Calculated properties

1. B8 Hf1 Nb2 Sn2 Ti2 [P-6m2, hexagonal]: r2SCAN meta-GGA calculated Eg 0.00 eV
2. Hf3 O8 Sn1 [C2/c, monoclinic]: HSE06 hybrid DFT calculated Eg 5.81 eV
3. CsGeBr3 [Cmc21]: HSE06+D3 calculated Eg 1.40 eV
4. Al3 O7 P1 [R3m, rhombohedral]: r2SCAN meta-GGA calculated Eg 6.28 eV
5. Ge1 Hf1 K2 O5 [Cmcm, orthorhombic]: HSE06 hybrid DFT calculated Eg 5.60 eV
6. Bi2P3N7 [P-421m]: HSE06 hybrid DFT calculated Eg 3.02 eV
7. Cd15 Ga16 N16 O16 Sn1 [P1, triclinic]: HSE06 hybrid DFT calculated Eg 0.35 eV
8. Fe10 Si3 Te3 [P21/m, monoclinic]: r2SCAN meta-GGA calculated Eg 0.00 eV
9. Be7 Cd1 Cu16 Si7 Sn1 Te32 [P-42m, tetragonal]: HSEsol calculated Eg 0.75 eV
10. SrCdZn3Se5 [P213]: r²SCAN+rVV10 calculated Eg 1.71 eV
11. La7 O48 Sb8 Sr1 Ti8 [P1, triclinic]: HSE06 hybrid DFT calculated Eg 1.94 eV
12. As4Se3S3 [Cm]: QSGW calculated Eg 1.47 eV [measured: As4Se3S3 (amorphous): optical gap 2.0 eV]
13. LiYS2 [C2/m]: r²SCAN+rVV10 calculated Eg 2.13 eV
14. Be5 Si1 Zr3 [P-6m2, hexagonal]: r2SCAN meta-GGA calculated Eg 0.00 eV
15. C18 Ga3 Li8 [P3m1, trigonal]: r²SCAN+rVV10 calculated Eg 0.00 eV
16. InAlSe2 [C2/c]: HSE06 hybrid DFT calculated Eg 1.88 eV
17. Ga2 Ir2 Sn1 [P-4c2, tetragonal]: r2SCAN meta-GGA calculated Eg 0.00 eV
18. Fe1 Mn2 Na1 O6 [Pnma, orthorhombic]: PBE0 calculated Eg 3.52 eV
19. LiGaZrSn2Ta2O13 [C2221]: HSE06 hybrid DFT calculated Eg 4.89 eV
20. Al3 Cu3 Ni2 [R-3m, rhombohedral]: r2SCAN meta-GGA calculated Eg 0.00 eV
21. Ag1 Cs1 K1 Nb1 S4 [I-4, tetragonal]: HSE06 hybrid DFT calculated Eg 2.10 eV
22. F30 In4 Li2 Na1 Rh5 [P-3, trigonal]: HSE06 hybrid DFT calculated Eg 3.25 eV
23. MgPd2Ga [P63/mmc]: r2SCAN meta-GGA calculated Eg 0.00 eV
24. proustite Ag3AsS3: HSE06 hybrid DFT calculated Eg 1.90 eV [measured: band gap 2.0 eV (approximate)]
25. Ga2 O12 Sr3 V3 [Ia-3d, cubic]: HSE06 hybrid DFT calculated Eg 2.72 eV
26. ZnBeSe2 [Pmc21]: HSE06 hybrid DFT calculated Eg 3.52 eV
27. Li2AgSb [Cmcm]: r²SCANh calculated Eg 0.84 eV
28. As1 Cs9 Te3 [Pm-3m, cubic]: HSE06 hybrid DFT calculated Eg 1.25 eV
29. As1 Be1 P1 Sn1 [Cc, monoclinic]: G0W0 with spin-orbit coupling calculated Eg 1.53 eV
30. Be3AlN3 [R3m]: HSE06 hybrid DFT calculated Eg 4.92 eV
31. Al3 Ga3 Na6 O24 Te4 [I-43d, cubic]: HSE06 hybrid DFT calculated Eg 4.41 eV
32. Pt1 Se4 Sr5 [R-3m, rhombohedral]: r²SCAN+rVV10 calculated Eg 1.87 eV